{"compound": "La3AgZn2", "space_group": "P4/mmm", "method": "DFT-r2SCAN", "density of electronic states at εF [per eV per atom]": 0.89}